Calculations on Li3LaSb2 (P-3m1) with r2SCAN yield a density of 4.80 g/cm³, an energy above competing phases of -29 meV/atom and a cohesive energy of 3.33 eV/atom.
Calculations on KCuO2 (Cmcm) with r2SCAN+rVV10 yield a net magnetic moment of 0.00 μB/atom.